Simulation summary

| Compound | Symmetry | Functional | Magnetic moment per atom [Bohr magnetons per atom] |
|---|---|---|---|
| VCrAlO7 | P1 | r²SCAN+U | 0.0 |
| SnSrRb2Te4 | I-42m | r²SCAN+rVV10 | 0.0 |
| Li8MgGe | R3m | GGA-PBE | 0.0 |
| CuZn2AlSe4 | I-42m | r²SCAN | 0.0 |
| SrPa2O6 | P63/mcm | r²SCAN | 0.0 |
| NiLi5O4 | Aea2 | r²SCAN | 0.0 |
| Si2O3Cl2 | P321 | vdW-DF-cx | 0.0 |
| FeCsCl4 | Cmcm | r²SCAN+U+rVV10 | 0.0 |